Calculated properties

orthorhombic In<sub>2</sub>La (Imma), (001) slab, outermost layer La, subsurface 2 In | r²SCAN | WF: 2.82 eV
orthorhombic MgSrSi<sub>2</sub> (Pnma), (001) slab, outermost layer half a plane of Mg, subsurface Si | r²SCAN | WF: 3.32 eV
monoclinic GaCu<sub>2</sub>Se<sub>2</sub>S (Cc), (110) slab, outermost layer half a plane of Se, subsurface Cu | r²SCAN | WF: 5.45 eV
tetragonal TiGeSb (P4/nmm), (100) slab, outermost layer half a plane of TiGeSb, subsurface TiGeSb | r²SCAN | WF: 4.48 eV
hexagonal BaLi<sub>4</sub> (P6<sub>3</sub>/mmc), (0001) slab, outermost layer Li<sub>3</sub>Ba<sub>3</sub>, subsurface Li | r²SCAN | WF: 2.56 eV
C40 NbSi<sub>2</sub>, (10-10) slab, outermost layer 2 Si, subsurface Si | r²SCAN | WF: 4.41 eV; vs measured: NbSi2 (P6222): work function 4.18 eV (298 K)
tetragonal Ni<sub>2</sub>BaP<sub>2</sub> (I4/mmm), (103) slab, outermost layer Ni, subsurface BaP<sub>2</sub> | r²SCAN | WF: 3.53 eV
orthorhombic InSr (Fdd2), (010) slab, outermost layer Sr, subsurface Sr and 2 In | r²SCAN | WF: 2.42 eV
Fe6CoSi (P4/mmm), (100) surface, ending in Fe3Co over Fe3Si | r²SCAN | WF: 4.98 eV
La5Ir2O12 (C2/m), (11-2) surface, ending in O over IrO4 | r²SCAN | WF: 4.07 eV
Nd2Ni2Al (Immm), (101) surface, ending in half a plane of Ni over Nd | r²SCAN | WF: 3.42 eV
cubic CoCr<sub>3</sub> (Pm-3n), (110) slab, outermost layer Cr, subsurface Co | r²SCAN | WF: 3.89 eV
LaPS (Pnma), (100) surface, ending in P over LaS | r²SCAN | WF: 3.38 eV
tetragonal TlPd<sub>5</sub>As (P4/mmm), (100) slab, outermost layer Pd<sub>2</sub>Tl, subsurface Pd<sub>3</sub>As | r²SCAN | WF: 4.11 eV
Y2Ru2O7 (Fd-3m), (110) surface, ending in half a plane of O over half a plane of YRu, half a plane of O and YRuO3 | r²SCAN | WF: 4.28 eV
anti-Th3P4-type La<sub>4</sub>Sb<sub>3</sub>, (100) slab, outermost layer half a plane of La, subsurface Sb | r²SCAN+rVV10 | WF: 2.56 eV
hexagonal Sc<sub>3</sub>AsTe<sub>3</sub> (P6<sub>3</sub>/m), (10-10) slab, outermost layer Te, subsurface Sc | r²SCAN+rVV10 | WF: 5.85 eV
MgHf2In3 (Cmmm), (010) surface, ending in Hf over In | r²SCAN | WF: 3.94 eV
trigonal Ti<sub>9</sub>O<sub>2</sub>N<sub>4</sub> (P-3c1), (10-10) slab, outermost layer Ti<sub>3</sub>N<sub>2</sub>, subsurface Ti<sub>3</sub>N<sub>2</sub> | r²SCAN | WF: 3.42 eV
tetragonal Al<sub>9</sub>Pd<sub>2</sub>Sr (I4<sub>1</sub>/amd), (100) slab, outermost layer SrPdAl, subsurface 2 Al | r²SCAN | WF: 3.24 eV
cubic GdB<sub>6</sub> (Pm-3m), (100) slab, outermost layer B, subsurface 4 B | r²SCAN | WF: 3.91 eV; vs measured: GdB6 (Pm-3m): work function 2.78 eV (thermionic)
tetragonal GeMoO<sub>4</sub> (I4<sub>1</sub>md), (110) slab, outermost layer 2 O, subsurface GeMo | r²SCAN | WF: 5.51 eV
La2CuAl7 (P4mm), (100) surface, ending in LaAl4 over LaCuAl3 | r²SCAN | WF: 3.84 eV
orthorhombic Sc<sub>5</sub>SeS<sub>4</sub> (Immm), (011) slab, outermost layer Sc, subsurface S, Sc, S, Sc, S, Sc and S | r²SCAN | WF: 2.91 eV
hexagonal Al<sub>5</sub>Rh<sub>2</sub> (P6<sub>3</sub>/mmc), (10-10) slab, outermost layer Al, subsurface 2 Rh | r²SCAN | WF: 4.34 eV
monoclinic V<sub>4</sub>NiS<sub>8</sub> (C2/m), (001) slab, outermost layer 2 S, subsurface V | r²SCAN | WF: 5.67 eV
tetragonal Rh<sub>2</sub>LaSi<sub>2</sub>N (I4/mmm), (103) slab, outermost layer N, subsurface Rh | r²SCAN | WF: 4.40 eV
tetragonal Co<sub>4</sub>Nb<sub>4</sub>Si<sub>7</sub> (I4/mmm), (101) slab, outermost layer Si (out of NbSi<sub>3</sub>), subsurface Si, 2 Nb, 2 Co (out of Co<sub>2</sub>Si) and 2 Si | r²SCAN | WF: 4.66 eV
cubic Al<sub>16</sub>Pd<sub>7</sub>Zr<sub>6</sub> (Fm-3m), (111) slab, outermost layer 3 Al, subsurface Pd<sub>4</sub>Al<sub>2</sub> | r²SCAN | WF: 4.59 eV
tetragonal Rh<sub>2</sub>YGe<sub>2</sub> (I4/mmm), (101) slab, outermost layer half a plane of Y, subsurface Rh | r²SCAN | WF: 3.61 eV
orthorhombic In<sub>2</sub>PdLa (Cmcm), (001) slab, outermost layer LaPd, subsurface In | r²SCAN | WF: 2.77 eV
rhombohedral Ni<sub>3</sub>Co (R-3m), (0001) slab, outermost layer Ni, subsurface Ni and Co | r²SCAN | WF: 4.93 eV